Simulation summary

4H-SiC, carbon on the silicon site next to the fluorine interstitial, on the hexagonal site of Si, net spin 0 μB at charge +1 and 1 μB at charge 0 by HISS (remark: one charge is never the lowest (negative U); such barriers missed their lab check, and real ones can be far lower) → ΔEb for e⁻ capture (Marcus), initial charge state +1 0.25 eV, classical barrier to hole trapping by the defect in charge state 0, from configuration-coordinate curves 1.04 eV, hole capture barrier from Marcus theory (initial charge state 0) 0.63 eV